DFT results

## rhombohedral Al2PtCa(11-20) (space group R3m), 6.5 Å thick film
r2SCAN+SOC results
density of states within about 0.2 eV of the Fermi level: 0.567 states/eV per atom

## rhombohedral Al4NiGdGe2 (space group R-3m), silicon substitutional on germanium (Si_Ge), sublattice concentration 1/8
GGA-PBEsol results
lattice constant a: 4.064 Å
lattice constant c: 30.68 Å
mean distance from the doped site to its 7 nearest neighbours: 2.711 Å
change in volume per atom: -0.274 %

## monoclinic Sn5In3Pd6 (space group Cm)
r²SCAN results
mean distance from In to its 6 nearest neighbours: 2.830 Å
mean distance from Sn to its 6 nearest neighbours: 2.810 Å

## La8SnBi4Te3 (space group R-3m)
r²SCAN results
density of states within about 0.4 eV of the Fermi level: 0.335 states/eV per atom

## monoclinic SnZrS4 (space group C2/m), 2D sheet, thickness 1 layer
LDA results
electron affinity: 5.62 eV

## monoclinic Ga6PAs4Sb (space group Pm)
r²SCAN results
lattice constant a: 6.995 Å
lattice constant b: 4.041 Å
lattice constant c: 9.885 Å

## monoclinic GaZn2AgSe4 (space group Pm), sulfur substitutional on selenium (S_Se) (next to 1 Ga and 3 Zn), sublattice concentration 1/16
LDA results
remark: doubtful: it includes the strain energy of another functional's geometry
substitution energy: -0.28 eV

## FeMn3, (0001)-oriented film, thickness ≈ 12 Å, indexed as {0001} in the underlying hexagonal cell
GGA-PBEsol results
lattice constant a: 4.899 Å
mean distance to the nearest neighbour: 2.325 Å
height between the outermost atoms: 9.703 Å

## BiInNi2O6 (space group R3), neutral In vacancy, 40-atom cell, from the pure elements
HSE06 results
remark: doubtful: it includes the strain energy of another functional's geometry
formation energy: -0.71 eV

## CsCdCl2Br (space group P4/mmm), neutral Cl vacancy, 40-atom cell, from the pure elements
GGA-PBEsol results
remark: doubtful
formation energy: 2.33 eV

## monoclinic germanium(IV) oxide(001) (space group C2/m), 19.6 Å thick film
r²SCAN results
remark: doubtful: the cell isn't fully relaxed
surface energy: 0.71 J/m²

## hexagonal ZnKP(11-20) (space group P6_3/mmc), 6.1 Å thick film
MACE-MPA-0 (machine-learned potential) results
surface energy: 0.52 J/m²

## GaAl3N4 (space group P-4m2), neutral Al vacancy (site 1 of 2), 32-atom cell, from the pure elements
PET-OMat-S (machine-learned potential) results
formation energy: 8.79 eV

## tetragonal Al4PdPt3Sr2 (space group P-4m2), neutral platinum antisite on the aluminum site (Pt_Al) (site 2 of 3), 30-atom simulation cell
GGA-PBEsol results
density of states within about 0.4 eV of the Fermi level: 0.466 states/eV per atom

## rhombohedral Cu3K3P2 (space group R-3m), neutral helium at an interstitial site (He_i), 32 atoms per supercell, pure elements as reference
PET-OMat-S (machine-learned potential) results
formation energy: 0.39 eV

## monoclinic Sn5Ge5Si2 (space group Cm), neutral silicon-site vacancy (V_Si) (site 2 of 2), 36 atoms per supercell, pure elements as reference
SevenNet-l3i5 (machine-learned potential) results
remark: doubtful: a label or description may not fit the structure that was computed
formation energy: 0.47 eV